Within r2SCAN, orthorhombic Ag2 Ba1 Ca2 Sr1 [Amm2] (superlattice with 1/1 periodicity) is found to have a mean distance from Ba to its 14 nearest neighbours of 3.838 Å.